At the HSEsol level, rock-salt ZrN shows a lattice constant a of 4.536 Å. Experiment gives ZrN (Fm-3m) a = 4.61 Å (rock salt).